DFT results

Q: What does r²SCAN give for an O atom (bonded to 4 In; 3.16 Å from the defect) at an O vacancy holding two H (charge 0; as two H on metals; the missing O was bonded to 2 In and 2 Zn; nearest metals In at 2.0 Å, Zn at 2.2 Å, In at 2.3 Å, Zn at 2.5 Å and Zn at 3.5 Å) in amorphous InGaZnO4 of low density (5.53 g/cm³) (remark: such values missed their lab check; a learned potential made the glass; the sign means little, as η is near 1)?
A: The ¹⁷O quadrupolar coupling constant C_Q is -1.46 MHz and the EFG asymmetry parameter η is 0.99.